Crystal, Space group, Case, Theory, Remark, E_form [eV]
Ti2Mo2C3, "R-3m, no. 166", "V_Mo^{0} center, 28-atom cell, μ_i = μ_i(pure element)", AM05, doubtful: it includes the strain energy of another functional's geometry, 4.59
RuAsO4, "I41md, no. 109", "V_As^{0} center, 24-atom cell, μ_i = μ_i(pure element)", WC, -, 2.84
CoNi2AgAl4, P4/mmm, "neutral Ni-on-Ag antisite, 32-atom cell, from the pure elements", BEEF-vdW, doubtful: it includes the strain energy of another functional's geometry, -1.63
CaPd4Au8, C2/m, "neutral Ca-on-Pd antisite, 26-atom cell, from the pure elements", SevenNet-l3i5 (machine-learned potential), -, -0.97